DFT results

tetragonal Hf$_{0.25}$Zr$_{0.75}$O$_{2}$ (P42/nmc), stress-free, Zr$_{24}$Hf$_{8}$O$_{64}$ SQS supercell, one configuration by HSE06 (remark: the same calculation in r2SCAN+rVV10 missed its lab check) -> mean static dielectric constant at fixed strain 56.9, lowest eigenvalue of the clamped static dielectric tensor 18.0, intermediate principal static dielectric constant at constant strain 76.3, highest principal component of the static clamped-strain permittivity 76.4
Ba-doped monoclinic Hf$_{0.75}$Zr$_{0.25}$O$_{2}$ (P21/c) with Ba on 3.12% of cation sites and charge-compensating vacancies on 1.56% of O sites, stress-free, Hf$_{23}$Zr$_{8}$BaO$_{63}$ SQS supercell, one configuration by r²SCAN -> mean static dielectric constant at fixed strain 18.7, lowest eigenvalue of the clamped static dielectric tensor 15.6, intermediate principal static dielectric constant at constant strain 19.8, highest principal component of the static clamped-strain permittivity 20.6
perovskite LaScO3, (001) film at +1% biaxial strain, space group P21/m, pseudocubic axes a ≤ b, single domain at 0 K and fixed strain by LDA (remark: not checked against measurements) -> ⟨ε$_{s}$⟩ 31.6, out-of-plane static κ 28.5, ε$_{a}$(0) 32.4, static dielectric constant along b 33.9, ε$_{c}$(0) 28.5
monoclinic P21/c HfO$_{2}$ doped with 3.12% Ce on the cation sites, stress-free, Hf$_{31}$CeO$_{64}$ SQS supercell, one configuration by r²SCAN -> mean static dielectric constant at fixed strain 18.1, lowest eigenvalue of the clamped static dielectric tensor 15.0, intermediate principal static dielectric constant at constant strain 18.7, highest principal component of the static clamped-strain permittivity 20.6
monoclinic (P21/c) ZrO2 with Y on 6.25% of the cation sites, Ce on 3.12% of the cation sites and compensating vacancies on 1.56% of the O sites, stress-free, one quasi-random Zr29Y2CeO63 cell by LDA -> mean static dielectric constant at fixed strain 19.9, lowest eigenvalue of the clamped static dielectric tensor 16.9, intermediate principal static dielectric constant at constant strain 20.6, highest principal component of the static clamped-strain permittivity 22.2
polar orthorhombic (Pca21) ZrO2 with Y on 6.25% of the cation sites and compensating vacancies on 1.56% of the O sites, (111) film at 0% biaxial strain, one quasi-random Zr30Y2O63 cell by LDA (remark: not checked against measurements) -> mean static dielectric constant at fixed strain 25.1, κ along the surface normal of the film (static, fixed strain) 25.0, average high-frequency dielectric constant ε$_{∞}$ 5.40, static dielectric constant for E ∥ a (long axis), clamped cell 21.1, static relative permittivity ε$_{r}$ along the b axis at constant strain 26.4, ε$_{33}$^S (static, polar axis c) 27.8
tetragonal (P42/nmc) HfO$_{2}$:Pb with Pb at a cation-site fraction of 6.25% and compensating V_O at an O-site fraction of 3.12%, stress-free, Hf$_{30}$Pb$_{2}$O$_{62}$ SQS supercell, one configuration by PBEsol (remark: the same calculation in r2SCAN+rVV10 missed its lab check; the tetragonal cell is distorted, and is tetragonal only on average) -> mean static dielectric constant at fixed strain 28.7, lowest eigenvalue of the clamped static dielectric tensor 25.5, intermediate principal static dielectric constant at constant strain 28.5, highest principal component of the static clamped-strain permittivity 32.2
Ca-doped monoclinic HfO$_{2}$ (P21/c) with Ca on 3.12% of cation sites and charge-compensating vacancies on 1.56% of O sites, in-plane lattice fixed to the polar phase's (111) plane at +3% biaxial strain, most stable orientation of this phase, one Hf$_{31}$CaO$_{63}$ special quasirandom structure by PBEsol (remark: not checked against measurements) -> mean static dielectric constant at fixed strain 19.3, static κ normal to the film at fixed strain, with the long axis about 55° and the 2-fold axis about 55° off the film normal and the normal in the obtuse angle 19.7, average high-frequency dielectric constant ε$_{∞}$ 5.01, lowest eigenvalue of the clamped static dielectric tensor 15.7, intermediate principal static dielectric constant at constant strain 20.3, highest principal component of the static clamped-strain permittivity 21.7